First-principles data

At the r2SCAN meta-GGA level, LaMg9Pt2 [I41/amd] shows a formation energy of -0.42 eV per atom.

According to r2SCAN+U, Mn$_2$HfWO$_8$ [No. 65] has a formation energy of -2.51 eV per atom.

At the r2SCAN+rVV10 level, C$_{13}$H$_{16}$S$_5$ [No. 4] shows a formation energy of 0.00 eV per atom.

At the r2SCAN meta-GGA level, LaTiTaGe$_2$ [No. 119] shows a formation energy of -0.66 eV per atom.